Within HSE06, Nb<sub>4</sub>B<sub>7</sub>C (P-6m2) is found to have a transverse speed of sound in a polycrystal of 5.689 km/s and an elastic Debye temperature of 882.0 K.